Computed values

| Formula | System | Method | Remark | Harmonic normal-mode frequency [cm⁻¹] |
|---|---|---|---|---|
| amorphous SiO2 with 4.1 OH per nm² | band of the bend of OH bonded to Si (mixed with the Si-O stretch of OH bonded to Si; motion of the slab's own bonds; one mode per cell) at the reacting site after the step O-H* + Si2Cl6 → O-Si(SiCl3)Cl2* + HCl (SiCl3 = trichlorosilyl), 1.5 nm² cell | r2SCAN+rVV10 | such values missed their lab check in r2SCAN+rVV10; one small patch, and a learned potential made the glass; the product may have lower forms | 902 |
| 2×1-reconstructed (100) face of silicon with each row consisting of identically oriented OH–Si–Si–H dimers | band of the Mo-O stretch of O bonded to Mo and Si (mixed with the Si-O stretch of O bonded to Mo and Si; motion of the slab's own bonds; one mode per cell) at the reacting site after the step O-H* + MoO2Cl2 → O-MoO2Cl* + HCl, A_cell = 1.2 nm² | PBEsol | the product may have lower forms | 538 |
| hydroxylated monoclinic HfO2(-111), with 2.3 terminal OH and 2.3 bridging OH per nm² | band of the torsion of OH bonded to Hf (one mode per cell) at the reacting site before the step O-H* + ZnEt2 → O-ZnEt* + C2H6, 1.3 nm² cell | PBEsol | such values missed their lab check in r2SCAN+rVV10 | 537 |
| (0001) face of beta-Si3N4 carrying 6.0 NH2 sites and 6.0 NH sites per nm² | band of the twist of CH2 bonded to C and Si (mixed with the rock of CH3 bonded to C; the lower in wavenumber of 2 such; one mode per cell) at the reacting site after the step N-H* + Si(nPr)Cl3 → N-Si(nPr)Cl2* + HCl, A_cell = 1.5 nm² | rev-vdW-DF2 | such values missed their lab check in r2SCAN+rVV10; the product may have lower forms | 977 |